DFT results

MACE-MPA-0 (machine-learned potential) predicts that TaCo3 (P3m1) (under 5 GPa) has an enthalpy relative to the R-3m structure of 76.94 meV/atom.